DFT results

Calculations on ordered Ag2Te0.75Se0.25 in P1, no. 1 with HSE06 + SOC yield a Seebeck coefficient α without doping (third most conductive axis, T = 300 K) of -153 μV K⁻¹, a Seebeck coefficient α without doping (third most conductive axis, T = 600 K) of -98 μV K⁻¹ and a Seebeck coefficient α without doping (third most conductive axis, T = 900 K) of -80 μV K⁻¹.

Calculations on Ge-fresnoite (Ba2Ge2O8Ti) in P4bm, no. 100 with r²SCAN (remark: signs depend on the cell's orientation) yield a second-harmonic generation coefficient d31 of -3.28 pm/V and a second-harmonic generation coefficient d33 of 1.39 pm/V.